formula	symmetry	system	experiment	method	remark	result
Ga5PAs4(11-20) surface	R3m, no. 160	film thickness 4.0 Å	GaP0.2As0.8 (alloy, F-43m): band gap = 1.67 eV (polycrystal, 1e+17 carriers per cm³, 300 K, direct, electroreflectance)	LDA	-	computed minimum direct energy gap 1.793 eV
Y2ScInN4(11-20) surface	R-3m, no. 166	film thickness 5.0 Å	-	PBEsol	-	E_surf 2.4 J m⁻²
Cd3Hg2Te5	R3m	-	-	PET-OMAD-S (machine-learned potential)	-	formation energy per atom -0.3 eV/atom
Cu3Ni	Pm-3m, no. 221	-	-	MEAM (force field)	-	cell volume per atom 12 Å³/atom
InSb	-	(100)-oriented film, roughly 12 Å in thickness, outermost Sb sites occupied by As	-	rVV10	-	vacuum work function 4.8 eV
antifluorite Mg2Ge	Fm-3m	(111) surface, 14.7 Å film	-	HSE06+D3(BJ)	-	ionisation energy 3.5 eV
MoTaS2Se2	P3m1	neutral Mo vacancy, 24-atom cell	-	PBE+D3(BJ)	-	avg. 1NN radial relaxation around the defect (+ outward, − inward) 0.025 Å; largest displacement of a host atom 0.439 Å
ScAlN2(11-20) surface	P3m1, no. 156	film thickness 8.3 Å	-	HSE06	-	computed minimum direct energy gap 3.151 eV
L10 PtMn(110) surface	-	film thickness 10.1 Å	-	PBEsol	not the ground state	E_surf 2.1 J m⁻²
Fe3Ge	Pm-3m	(111) surface, 10.5 Å film	-	PBE	-	mean nearest-neighbor separation 2.526 Å; vertical distance between the film's topmost and bottommost nuclei 8.857 Å; shortest interatomic contact 2.498 Å
FePd(11-20) surface	R-3m, no. 166	film thickness 6.7 Å	-	LDA	-	total magnetic moment per atom 1.6 μB per atom
FeB-type TiSi	Pnma, no. 62	Sc_Ti defect, dopant: Sc, 25%	-	PBE	-	a-axis lattice constant 6.751 Å; b 3.643 Å; cell length c 5.095 Å; doped-site bond distance d_avg, averaged over the 7 nearest neighbours 2.715 Å; relative change in volume per atom 5.030 %
Janus PtSSe	-	two-dimensional structure, 3-layer slab	-	PBE+D3(BJ)	-	energy of cleavage 0.8 J m⁻²
6H-SiC	P6_3mc, no. 186	vanadium dopant on a Si site (site 2 of 3), site fraction 1/24	undoped SiC (6H, P63mc): band gap = 3.0 eV (298 K)	PBE	-	computed maximum gap around the Fermi energy 1.254 eV; computed gap between the highest occupied and lowest unoccupied levels 0.000 eV
ZnI2	P4_2/nmc, no. 137	two-dimensional structure, 1 ML	-	rVV10	-	energy of cleavage 0.3 J m⁻²
InAlSbAs	P3m1, no. 156	V_In× defect (next to 4 Sb), simulation box of 36 atoms	-	LDA	doubtful	cell spin magnetic moment 0.090 Bohr magnetons; max. atomic spin moment m_s 0.018 Bohr magnetons